Relaxed structures from a DFT study of Zn on Al's site next to Zn on Al's site in Al2O3 (R-3c)

They can include metastable forms and reference structures, such as a clean host or a free molecule. Learned potentials proposed many of the starting structures, and made any amorphous part.

A periodic cell (Al74O114Zn2, charge +1, net moment 3 μB), relaxed in HSE06:
190
Lattice="4.7529 10.9763 -4.3267 7.1293 -9.6043 -4.3267 -11.8822 -1.372 -4.3267" pbc="T T T"
O -0.726 -1.482 -11.894
O 1.647 0.112 -11.9
O -0.923 1.378 -11.891
Al 0 0.005 -11.049
Al 0.001 -2.743 -10.569
Al -2.37 1.375 -10.559
Al 2.377 1.38 -10.562
O -1.641 -5.364 -9.732
O -3.828 -4.107 -9.731
O 0.923 -4.118 -9.739
O 3.105 -2.858 -9.741
O -1.646 -2.85 -9.731
O -4.025 -1.26 -9.736
O 0.728 -1.258 -9.732
O 5.475 -1.259 -9.736
O -1.453 0.002 -9.728
O 3.292 0 -9.734
O -4.023 1.264 -9.735
O 0.728 1.26 -9.728
O 5.471 1.26 -9.734
O -1.647 2.856 -9.726
O 3.108 2.861 -9.732
O -3.828 4.112 -9.737
O 0.921 4.121 -9.734
O -1.65 5.377 -9.732
Al -4.746 -5.474 -8.88
Al 0.003 -5.487 -8.895
Al -2.378 -1.369 -8.899
Al 2.377 -1.376 -8.899
Al 7.119 -1.367 -8.889
Al -4.752 2.744 -8.896
Al 0.007 2.749 -8.893
Al 4.751 2.746 -8.892
Al -2.379 6.858 -8.895
Al -4.732 -8.211 -8.393
Al -2.374 -4.116 -8.41
Al 2.374 -4.12 -8.423
Al -4.759 0 -8.414
Al 0.003 0 -8.407
Al 4.752 0.002 -8.413
Al 9.507 -0.001 -8.385
Al -2.376 4.119 -8.413
Al 2.382 4.123 -8.416
Al -4.756 8.227 -8.403
O -0.918 -9.605 -7.571
O -3.094 -8.35 -7.552
O -5.485 -6.746 -7.56
O -0.729 -6.746 -7.571
O 1.459 -5.493 -7.578
O -5.485 -4.228 -7.571
O -0.724 -4.229 -7.572
O 4.021 -4.224 -7.577
O -3.108 -2.633 -7.57
O 1.656 -2.638 -7.589
O 6.405 -2.625 -7.576
O -5.678 -1.375 -7.575
O -0.921 -1.371 -7.56
O 3.835 -1.372 -7.572
O 8.589 -1.373 -7.573
O -3.109 -0.112 -7.58
O 1.646 -0.112 -7.557
O 6.402 -0.11 -7.571
O -5.482 1.485 -7.573
O -0.722 1.48 -7.555
O 4.028 1.484 -7.574
O 8.777 1.481 -7.558
O -3.298 2.747 -7.57
O 6.212 2.743 -7.571
O 1.458 2.758 -7.586
O -5.477 4.006 -7.573
O -0.729 4.006 -7.565
O 4.032 4.009 -7.576
O 8.782 4.007 -7.578
O -7.859 5.605 -7.576
O -3.107 5.601 -7.576
O 1.648 5.605 -7.572
O -5.675 6.86 -7.568
O -0.927 6.863 -7.574
O -3.11 8.122 -7.575
O -3.294 -5.469 -7.547
Al 0.01 -2.756 -6.755
Al -2.384 1.378 -6.756
Al -7.127 -6.857 -6.725
Al -2.377 -6.853 -6.727
Al 2.374 -6.861 -6.73
Al -4.765 -2.749 -6.732
Al 4.762 -2.741 -6.733
Al 9.507 -2.743 -6.724
Al -7.133 1.373 -6.732
Al 2.383 1.39 -6.747
Al 7.126 1.371 -6.725
Al -4.752 5.489 -6.733
Al -0.004 5.497 -6.737
Al 4.757 5.485 -6.729
Al -2.384 9.6 -6.728
Al -0.001 -5.502 -6.254
Al 4.738 -5.465 -6.267
Al -7.131 -1.373 -6.258
Al -2.398 -1.408 -6.268
Al 2.399 -1.38 -6.263
Al -4.765 2.747 -6.257
Al 4.768 2.749 -6.254
Al 0.003 2.768 -6.255
Al -2.379 6.863 -6.254
Al 2.375 6.854 -6.26
Al 2.349 -9.595 -6.249
Al -4.752 -5.486 -6.243
Al 7.132 -1.37 -6.246
Al -9.506 2.758 -6.225
Al 7.13 6.847 -6.25
O 3.101 -8.127 -5.405
O 0.925 -6.866 -5.41
O 5.633 -6.846 -5.368
O -1.647 -5.597 -5.406
O 3.108 -5.605 -5.413
O -8.782 -4.01 -5.408
O -4.032 -4.001 -5.404
O 0.738 -4.038 -5.412
O 5.487 -4.007 -5.41
O 3.309 -2.754 -5.414
O -6.22 -2.746 -5.412
O -1.451 -2.744 -5.399
O 0.771 -1.588 -5.422
O -8.788 -1.483 -5.417
O -4.04 -1.491 -5.413
O 5.482 -1.485 -5.41
O -6.412 0.109 -5.412
O -1.755 0.096 -5.411
O 3.1 0.109 -5.401
O -8.583 1.372 -5.403
O -3.853 1.369 -5.41
O 5.677 1.371 -5.41
O 0.985 1.472 -5.416
O -6.404 2.631 -5.408
O -1.643 2.614 -5.391
O 3.136 2.65 -5.418
O -4.026 4.224 -5.413
O 0.731 4.245 -5.401
O 5.487 4.234 -5.411
O -1.456 5.493 -5.421
O 3.302 5.498 -5.411
O 5.483 6.75 -5.409
O 0.73 6.762 -5.411
O 3.109 8.349 -5.421
O 0.904 9.611 -5.398
O 7.91 -5.568 -5.316
Zn 0.012 -0.01 -4.657
Al -2.384 -4.117 -4.571
Al 2.392 -4.125 -4.571
Al -4.778 -0.017 -4.571
Al 4.758 -0.004 -4.571
Al -2.382 4.118 -4.593
Al 2.394 4.13 -4.574
Al 4.758 8.221 -4.553
Al 4.729 -8.261 -4.534
Al -9.475 0.005 -4.543
Al 2.371 -6.862 -4.089
Al 0.026 -2.804 -4.129
Al -4.764 -2.747 -4.091
Al 4.754 -2.748 -4.09
Al -7.129 1.379 -4.086
Al -2.444 1.359 -4.109
Al 2.405 1.38 -4.122
Al 0.018 5.514 -4.103
Al 4.76 5.492 -4.086
O 1.751 2.866 -3.254
O -0.969 4.187 -3.265
O 1.653 -5.378 -3.245
O -0.92 -4.119 -3.249
O 3.833 -4.118 -3.246
O -3.115 -2.854 -3.242
O 1.648 -2.861 -3.246
O -5.494 -1.265 -3.246
O 4.02 -1.265 -3.248
O -3.328 -0.013 -3.242
O 1.464 0.028 -3.181
O -0.838 1.118 -3.198
O -5.486 1.26 -3.245
O 4.029 1.256 -3.25
O -3.1 2.85 -3.243
O 3.844 4.129 -3.238
O 1.647 5.377 -3.237
O -0.735 -1.36 -3.127
Al -2.463 -1.373 -2.365
Al 2.393 -1.407 -2.388
Zn 0.019 2.76 -2.443
Al -0.01 -0.023 -1.869
O 0.922 -1.384 -1.071
O -1.666 -0.121 -1.058
O 0.714 1.445 -1.018

A periodic cell (Al74O114Zn2, net moment 2 μB), relaxed in HSE06:
190
Lattice="4.7529 10.9763 -4.3267 7.1293 -9.6043 -4.3267 -11.8822 -1.372 -4.3267" pbc="T T T"
O -0.733 -1.487 -11.881
O 1.647 0.114 -11.894
O -0.92 1.373 -11.893
Al -0.003 0 -11.052
Al 0 -2.746 -10.567
Al -2.379 1.372 -10.57
Al 2.378 1.373 -10.581
O 3.108 2.86 -9.752
O 0.924 4.127 -9.753
O -1.651 -5.375 -9.736
O -3.832 -4.112 -9.732
O 0.918 -4.12 -9.731
O -1.648 -2.853 -9.728
O 3.102 -2.855 -9.741
O -4.025 -1.261 -9.742
O 0.727 -1.259 -9.731
O 5.479 -1.259 -9.741
O -1.452 0.006 -9.724
O 3.296 0 -9.74
O -4.026 1.262 -9.736
O 0.728 1.26 -9.739
O 5.48 1.26 -9.745
O -1.641 2.852 -9.728
O -3.827 4.105 -9.731
O -1.65 5.377 -9.736
Al -4.751 -5.485 -8.892
Al -0.004 -5.489 -8.892
Al -2.381 -1.367 -8.892
Al 2.377 -1.374 -8.898
Al 7.126 -1.369 -8.892
Al -4.754 2.736 -8.888
Al 4.756 2.746 -8.909
Al 0.022 2.753 -8.921
Al -2.372 6.858 -8.888
Al -4.755 -8.229 -8.408
Al -2.374 -4.115 -8.414
Al 2.373 -4.118 -8.414
Al -4.761 -0.005 -8.418
Al 0.004 -0.002 -8.41
Al 4.757 -0.002 -8.424
Al 9.502 -0.001 -8.397
Al -2.382 4.119 -8.419
Al 2.385 4.131 -8.427
Al -4.775 8.224 -8.385
O -0.925 -9.609 -7.582
O -3.105 -8.345 -7.575
O -0.729 -6.751 -7.578
O -5.479 -6.748 -7.565
O -3.296 -5.484 -7.575
O 1.454 -5.491 -7.574
O -5.479 -4.233 -7.571
O -0.727 -4.228 -7.57
O 4.019 -4.225 -7.572
O -3.098 -2.635 -7.568
O 1.653 -2.635 -7.586
O 6.401 -2.629 -7.575
O -5.647 -1.396 -7.58
O -0.915 -1.365 -7.556
O 3.838 -1.382 -7.591
O 8.579 -1.368 -7.565
O -3.116 -0.112 -7.592
O 1.647 -0.102 -7.569
O 6.399 -0.111 -7.576
O -5.47 1.49 -7.572
O 4.042 1.492 -7.602
O 8.777 1.485 -7.561
O -3.293 2.749 -7.571
O 6.215 2.744 -7.577
O 1.453 2.766 -7.619
O -5.483 4.003 -7.57
O -0.73 4.033 -7.588
O 4.039 4.017 -7.598
O 8.779 4.004 -7.565
O -7.857 5.595 -7.565
O -3.104 5.601 -7.571
O 1.649 5.609 -7.578
O -5.678 6.851 -7.553
O -0.927 6.872 -7.576
O -3.113 8.125 -7.578
O -0.719 1.487 -7.546
Al 2.416 1.395 -6.758
Al -7.124 -6.861 -6.732
Al -2.377 -6.857 -6.74
Al 2.376 -6.86 -6.731
Al -4.749 -2.752 -6.733
Al 0.01 -2.752 -6.726
Al 4.758 -2.748 -6.733
Al 9.504 -2.737 -6.728
Al -7.112 1.381 -6.722
Al -2.405 1.368 -6.723
Al 7.129 1.37 -6.73
Al -4.753 5.485 -6.726
Al 0.002 5.525 -6.734
Al 4.749 5.487 -6.732
Al -2.375 9.605 -6.736
Al -4.754 -5.484 -6.254
Al 0.001 -5.494 -6.251
Al -7.102 -1.367 -6.257
Al -2.394 -1.38 -6.257
Al 2.404 -1.383 -6.263
Al -9.517 2.752 -6.253
Al -0.046 2.839 -6.309
Al 4.769 2.754 -6.27
Al 2.376 -9.602 -6.249
Al 4.747 -5.484 -6.246
Al 7.128 -1.371 -6.249
Al -4.758 2.754 -6.247
Al 7.126 6.825 -6.246
Al -2.383 6.862 -6.248
Al 2.379 6.862 -6.248
O 3.138 0.095 -5.476
O 0.913 1.457 -5.54
O 3.093 2.699 -5.504
O 3.106 -8.12 -5.404
O 0.925 -6.863 -5.415
O 5.667 -6.849 -5.389
O -1.65 -5.593 -5.415
O 3.104 -5.602 -5.405
O 7.852 -5.596 -5.394
O -8.777 -4.032 -5.392
O -4.024 -4.002 -5.41
O 0.729 -4.03 -5.402
O 5.486 -4.006 -5.408
O 3.312 -2.759 -5.413
O -6.214 -2.748 -5.409
O -1.448 -2.731 -5.398
O 0.801 -1.579 -5.407
O -8.788 -1.486 -5.433
O -4.037 -1.489 -5.408
O 5.483 -1.487 -5.411
O -6.391 0.113 -5.387
O -1.783 0.129 -5.438
O -8.591 1.366 -5.424
O -3.86 1.397 -5.399
O 5.676 1.375 -5.418
O -6.409 2.636 -5.411
O -1.649 2.647 -5.409
O -4.028 4.234 -5.408
O 5.482 4.227 -5.41
O 0.718 4.253 -5.424
O -1.46 5.496 -5.41
O 3.297 5.493 -5.41
O 5.48 6.741 -5.402
O 0.724 6.759 -5.414
O 3.089 8.333 -5.381
O 0.914 9.605 -5.403
Zn -0.05 -0.024 -4.652
Al 4.748 -8.229 -4.556
Al -2.373 -4.108 -4.566
Al 2.379 -4.121 -4.568
Al -9.511 0.003 -4.57
Al -4.746 0.006 -4.562
Al 4.747 0.001 -4.577
Al -2.381 4.122 -4.56
Al 2.368 4.12 -4.58
Al 4.743 8.219 -4.553
Al 2.379 -6.862 -4.088
Al -4.753 -2.735 -4.091
Al 0.008 -2.747 -4.072
Al 4.756 -2.749 -4.093
Al -7.126 1.368 -4.087
Al -2.372 1.372 -4.075
Al -0.004 5.494 -4.084
Al 4.748 5.481 -4.087
Zn 2.426 1.397 -4
O 3.824 4.104 -3.254
O 1.647 5.403 -3.251
O 1.652 -5.386 -3.239
O -0.922 -4.12 -3.243
O 3.835 -4.123 -3.243
O -3.107 -2.854 -3.243
O 1.657 -2.88 -3.229
O -5.48 -1.261 -3.244
O 4.024 -1.274 -3.244
O -3.3 -0.002 -3.235
O 4.159 1.244 -3.215
O -5.482 1.262 -3.237
O -0.763 1.278 -3.177
O -3.108 2.86 -3.241
O 1.574 2.952 -3.247
O -0.936 4.132 -3.24
O -0.718 -1.326 -3.149
O 1.46 -0.084 -3.115
Al -2.393 -1.381 -2.383
Al -0.028 2.756 -2.39
Al 2.42 -1.465 -2.345
Al -0.041 -0.021 -1.895
O -1.666 -0.119 -1.051
O 0.729 1.475 -1.084
O 0.922 -1.393 -1.034

A periodic cell (Al74O114Zn2, charge -1, net moment 1 μB), relaxed in HSE06:
190
Lattice="4.7529 10.9763 -4.3267 7.1293 -9.6043 -4.3267 -11.8822 -1.372 -4.3267" pbc="T T T"
O -0.731 -1.483 -11.893
O 1.646 0.108 -11.899
O -0.927 1.371 -11.896
Al -0.001 -0.001 -11.052
Al -0.001 -2.743 -10.57
Al -2.376 1.374 -10.573
Al 2.382 1.37 -10.579
O -1.596 -5.263 -9.703
O -3.833 -4.122 -9.738
O 0.931 -4.108 -9.728
O 3.104 -2.854 -9.736
O -1.648 -2.822 -9.736
O -4.019 -1.26 -9.738
O 0.729 -1.258 -9.734
O 5.479 -1.261 -9.737
O -1.453 0.006 -9.734
O 3.297 -0.003 -9.735
O -4.017 1.259 -9.733
O 0.729 1.262 -9.744
O 5.481 1.258 -9.733
O -1.651 2.857 -9.734
O 3.104 2.858 -9.746
O -3.83 4.116 -9.733
O 0.92 4.115 -9.742
O -1.653 5.38 -9.728
Al -4.776 -5.477 -8.885
Al 0.018 -5.485 -8.885
Al -2.374 -1.361 -8.891
Al 2.377 -1.367 -8.891
Al 7.125 -1.373 -8.892
Al -4.749 2.739 -8.894
Al 0.003 2.743 -8.895
Al 4.749 2.742 -8.896
Al -2.377 6.862 -8.892
Al -4.769 -8.227 -8.397
Al -2.362 -4.106 -8.408
Al 2.374 -4.108 -8.413
Al -4.754 -0.007 -8.407
Al 0.008 0.006 -8.407
Al 4.747 0.004 -8.406
Al 9.505 -0.005 -8.409
Al -2.376 4.118 -8.412
Al 2.377 4.11 -8.415
Al -4.759 8.224 -8.411
O -0.918 -9.621 -7.553
O -3.103 -8.344 -7.581
O -0.727 -6.752 -7.586
O -3.299 -5.491 -7.581
O 1.457 -5.486 -7.572
O -5.484 -4.233 -7.57
O 4.011 -4.223 -7.569
O -3.093 -2.634 -7.568
O 1.647 -2.629 -7.571
O 6.397 -2.634 -7.576
O -5.631 -1.403 -7.578
O -0.917 -1.364 -7.566
O 3.836 -1.387 -7.592
O 8.583 -1.372 -7.57
O -3.1 -0.112 -7.569
O 1.651 -0.108 -7.575
O 6.401 -0.113 -7.571
O -5.455 1.489 -7.569
O -0.741 1.49 -7.589
O 4.028 1.492 -7.586
O 8.775 1.481 -7.57
O -3.291 2.749 -7.57
O 1.448 2.744 -7.589
O 6.213 2.743 -7.577
O -5.473 4.008 -7.575
O -0.731 4.011 -7.578
O 4.038 4.02 -7.604
O 8.769 4.002 -7.565
O -7.85 5.6 -7.574
O -3.106 5.6 -7.569
O 1.65 5.6 -7.582
O -5.673 6.857 -7.561
O -0.924 6.858 -7.574
O -3.105 8.117 -7.571
O -5.5 -6.749 -7.544
O -0.717 -4.217 -7.55
Al -7.14 -6.86 -6.722
Al -2.374 -6.861 -6.738
Al 2.368 -6.864 -6.729
Al -4.739 -2.753 -6.73
Al 9.512 -2.751 -6.728
Al 0.004 -2.736 -6.72
Al 4.751 -2.74 -6.729
Al -7.124 1.385 -6.739
Al -2.373 1.374 -6.729
Al 2.382 1.382 -6.675
Al 7.126 1.371 -6.725
Al -4.753 5.487 -6.727
Al 0.003 5.489 -6.736
Al 4.752 5.491 -6.739
Al -2.374 9.597 -6.723
Al 2.379 -1.369 -6.256
Al -4.75 2.742 -6.253
Al -0.005 2.756 -6.26
Al 4.755 2.753 -6.259
Al 2.374 6.862 -6.254
Al 2.37 -9.606 -6.247
Al -4.759 -5.496 -6.249
Al -0.003 -5.482 -6.249
Al 4.729 -5.479 -6.247
Al -7.104 -1.362 -6.247
Al -2.37 -1.369 -6.245
Al 7.132 -1.375 -6.248
Al -2.379 6.86 -6.249
Al 7.126 6.855 -6.249
Zn -9.512 2.763 -6.123
O 3.156 0.076 -5.479
O 0.862 1.37 -5.459
O 3.108 2.698 -5.491
O 3.093 -8.124 -5.404
O 0.918 -6.86 -5.416
O 5.618 -6.876 -5.405
O -1.652 -5.599 -5.418
O 3.092 -5.599 -5.406
O 7.708 -5.613 -5.37
O -8.779 -4.015 -5.404
O -4.024 -4.011 -5.412
O 0.728 -4.004 -5.403
O 5.458 -3.998 -5.402
O -6.202 -2.749 -5.405
O -1.456 -2.744 -5.408
O 3.29 -2.746 -5.409
O -8.777 -1.503 -5.41
O -4.011 -1.492 -5.398
O 0.726 -1.485 -5.406
O 5.486 -1.487 -5.409
O -6.35 0.095 -5.384
O -1.65 0.114 -5.403
O -8.514 1.262 -5.395
O -3.825 1.374 -5.405
O 5.686 1.377 -5.415
O -6.399 2.636 -5.415
O -1.655 2.641 -5.411
O -4.028 4.229 -5.408
O 0.721 4.242 -5.427
O 5.507 4.237 -5.437
O -1.465 5.49 -5.41
O 3.309 5.505 -5.431
O 0.717 6.761 -5.427
O 5.484 6.75 -5.408
O 3.097 8.34 -5.402
O 0.918 9.605 -5.405
Al 4.735 -8.243 -4.561
Al -2.374 -4.118 -4.57
Al 2.37 -4.113 -4.563
Al -9.508 -0.02 -4.57
Al -4.734 -0.006 -4.559
Al 0.011 0.011 -4.559
Al 4.749 0.009 -4.57
Al -2.385 4.117 -4.564
Al 2.402 4.129 -4.575
Al 4.747 8.223 -4.557
Al 2.371 -6.86 -4.086
Al -4.754 -2.747 -4.086
Al -0.005 -2.734 -4.081
Al 4.743 -2.737 -4.087
Al -7.123 1.345 -4.094
Al -2.375 1.375 -4.088
Al -0.014 5.485 -4.103
Al 4.763 5.482 -4.099
Zn 2.403 1.344 -3.975
O -0.922 -4.112 -3.252
O 1.529 2.955 -3.28
O 3.881 4.085 -3.332
O 1.644 5.432 -3.326
O 1.649 -5.376 -3.249
O 3.828 -4.116 -3.242
O -3.11 -2.861 -3.244
O 1.644 -2.868 -3.238
O -5.474 -1.269 -3.233
O -0.767 -1.275 -3.244
O 4.022 -1.264 -3.244
O 1.371 -0.104 -3.202
O -3.3 0.003 -3.24
O 4.175 1.238 -3.214
O -5.48 1.259 -3.237
O -0.738 1.268 -3.238
O -3.118 2.856 -3.247
O -0.955 4.128 -3.243
Al -2.389 -1.377 -2.4
Al 2.376 -1.387 -2.394
Al -0.071 2.759 -2.358
Al -0.006 -0.02 -1.916
O 0.912 -1.39 -1.052
O -1.656 -0.117 -1.074
O 0.719 1.484 -1.086

A periodic cell (Al74O114Zn2, charge +1, net moment 3 μB), relaxed in DD-r2SCAN (32.2% exact exchange):
190
Lattice="4.7188 10.8976 -4.2966 7.0782 -9.5354 -4.2966 -11.797 -1.3622 -4.2966" pbc="T T T"
O -0.722 -1.466 -11.82
O 1.646 0.099 -11.799
O -0.921 1.36 -11.801
Al 0.011 0 -10.969
Al 0.001 -2.727 -10.496
Al -2.338 1.36 -10.465
Al 2.367 1.364 -10.487
O -1.633 -5.332 -9.663
O -3.803 -4.081 -9.66
O 0.914 -4.094 -9.677
O -1.633 -2.831 -9.663
O 3.081 -2.834 -9.685
O -3.992 -1.255 -9.668
O 0.721 -1.253 -9.662
O 5.438 -1.25 -9.669
O -1.439 -0.005 -9.653
O 3.27 -0.002 -9.66
O 0.725 1.249 -9.657
O 5.431 1.25 -9.664
O -3.985 1.253 -9.673
O -1.628 2.833 -9.655
O 3.089 2.839 -9.66
O -3.795 4.079 -9.675
O 0.914 4.092 -9.667
O -1.632 5.334 -9.67
Al 0 -5.454 -8.837
Al -4.716 -5.443 -8.825
Al -2.36 -1.366 -8.826
Al 2.36 -1.369 -8.838
Al 7.061 -1.362 -8.822
Al -4.713 2.723 -8.836
Al 0.016 2.729 -8.827
Al 4.716 2.723 -8.826
Al -2.362 6.805 -8.839
Al -2.36 -4.091 -8.351
Al 2.347 -4.09 -8.377
Al -4.725 -0.005 -8.354
Al 4.717 0.004 -8.355
Al -2.355 4.087 -8.354
Al 2.371 4.094 -8.356
Al -4.652 -8.174 -8.324
Al 0.007 0 -8.347
Al 9.439 -0.032 -8.316
Al -4.71 8.169 -8.348
O 1.642 -2.621 -7.552
O -0.908 -9.54 -7.514
O -3.056 -8.29 -7.483
O -5.446 -6.718 -7.522
O -0.724 -6.702 -7.517
O 1.446 -5.459 -7.532
O -3.272 -5.439 -7.498
O -5.446 -4.204 -7.521
O -0.721 -4.202 -7.522
O 3.963 -4.166 -7.535
O -3.081 -2.618 -7.512
O 6.356 -2.601 -7.522
O -5.633 -1.371 -7.523
O -0.911 -1.358 -7.497
O 3.805 -1.357 -7.52
O 8.528 -1.374 -7.517
O -3.09 -0.116 -7.528
O 1.63 -0.106 -7.49
O 6.357 -0.11 -7.519
O 8.719 1.446 -7.502
O -5.44 1.474 -7.527
O -0.715 1.467 -7.494
O 4.006 1.472 -7.522
O -3.266 2.723 -7.517
O 1.452 2.744 -7.537
O 6.177 2.721 -7.517
O -5.427 3.981 -7.525
O -0.723 3.979 -7.509
O 4.011 3.983 -7.528
O 8.727 3.975 -7.538
O -7.803 5.569 -7.525
O -3.082 5.559 -7.531
O 1.638 5.565 -7.518
O -5.634 6.812 -7.519
O -0.917 6.812 -7.527
O -3.081 8.06 -7.522
Al -7.071 -6.807 -6.675
Al -2.356 -6.804 -6.672
Al 2.349 -6.814 -6.685
Al -4.73 -2.731 -6.687
Al 0.016 -2.744 -6.717
Al 4.725 -2.706 -6.689
Al 9.439 -2.736 -6.673
Al -7.081 1.364 -6.691
Al -2.367 1.352 -6.706
Al 2.377 1.396 -6.683
Al 7.073 1.355 -6.67
Al 4.728 5.443 -6.679
Al -4.712 5.453 -6.692
Al -0.001 5.464 -6.684
Al -2.368 9.529 -6.68
Al 4.67 -5.367 -6.283
Al 2.319 -9.523 -6.207
Al -0.002 -5.474 -6.217
Al -4.713 -5.448 -6.204
Al -7.086 -1.366 -6.213
Al -2.381 -1.385 -6.208
Al 2.385 -1.379 -6.222
Al 7.08 -1.363 -6.199
Al -9.428 2.725 -6.194
Al -4.736 2.732 -6.219
Al 4.743 2.731 -6.21
Al 0.008 2.765 -6.214
Al -2.362 6.817 -6.219
Al 2.361 6.799 -6.215
Al 7.084 6.806 -6.209
O 3.074 -8.08 -5.36
O 0.92 -6.825 -5.375
O -1.635 -5.557 -5.369
O 3.087 -5.564 -5.384
O -8.718 -3.979 -5.375
O -4 -3.975 -5.369
O 0.739 -4.042 -5.379
O 5.442 -3.976 -5.377
O -6.175 -2.73 -5.378
O -1.438 -2.726 -5.353
O 3.289 -2.737 -5.378
O 0.786 -1.635 -5.396
O -8.722 -1.478 -5.367
O -4.016 -1.483 -5.372
O 5.441 -1.47 -5.372
O -6.368 0.104 -5.375
O 3.068 0.104 -5.357
O -8.52 1.359 -5.359
O -3.851 1.365 -5.378
O 5.643 1.359 -5.372
O 0.99 1.512 -5.372
O -6.357 2.611 -5.37
O 3.139 2.632 -5.392
O -3.991 4.194 -5.379
O 0.727 4.223 -5.36
O 5.459 4.206 -5.379
O -1.447 5.464 -5.394
O 3.283 5.459 -5.372
O 0.728 6.719 -5.37
O 5.448 6.703 -5.372
O 3.091 8.307 -5.39
O 7.836 -5.537 -5.292
O -1.756 0.098 -5.349
O -1.627 2.591 -5.338
O 0.901 9.549 -5.349
O 5.487 -6.755 -5.231
Zn 0.063 -0.014 -4.828
Al -2.356 4.107 -4.565
Al 4.657 -8.254 -4.458
Al -2.369 -4.09 -4.536
Al 2.382 -4.1 -4.539
Al -9.419 -0.005 -4.513
Al -4.757 -0.021 -4.544
Al 4.72 0 -4.535
Al 2.394 4.084 -4.539
Al 4.731 8.16 -4.519
Al 2.347 -6.812 -4.066
Al 0.046 -2.826 -4.129
Al -4.734 -2.732 -4.068
Al 4.719 -2.725 -4.063
Al -7.086 1.364 -4.062
Al -2.474 1.355 -4.126
Al 2.376 1.355 -4.063
Al 0.008 5.468 -4.065
Al 4.734 5.455 -4.058
O 1.798 2.852 -3.251
O 1.647 -5.342 -3.224
O -0.91 -4.094 -3.225
O 3.811 -4.093 -3.227
O -3.102 -2.836 -3.215
O 1.638 -2.845 -3.225
O -5.452 -1.258 -3.22
O 3.986 -1.256 -3.227
O -3.303 -0.01 -3.219
O 1.404 0.037 -3.161
O -5.45 1.247 -3.221
O 4.009 1.241 -3.225
O -3.088 2.828 -3.215
O 3.846 4.118 -3.213
O -1.002 4.179 -3.247
O 1.633 5.336 -3.21
O -0.753 -1.42 -3.073
O -0.927 1.171 -3.053
Zn 0.089 2.805 -2.513
Al 2.359 -1.367 -2.392
Al -2.481 -1.369 -2.336
Al 0.073 0.019 -1.832
O 0.909 -1.381 -1.069
O -1.635 -0.074 -1.101
O 0.704 1.459 -0.977
